## Zr3Ni8Pt in R3m
r²SCAN results
formation energy: -0.50 eV/atom

## Y2AgIn2 in Amm2
r²SCAN results
formation energy: -0.52 eV/atom